Formula; System; Functional; Shortest bond from adsorbate C to surface Mo [Å]; Shortest bond from adsorbate H to surface Mo [Å]; Shortest bond from adsorbate O to surface Mo [Å]; Longest C-H bond length within the adsorbate [Å]; C-O bond length within the adsorbate [Å]
HCHO/Mo(110) with 2.3 EtCp nm⁻² preadsorbed; A = 1.75 nm²; rev-vdW-DF2; 2.33; 2.04; 2.09; 1.15; 1.43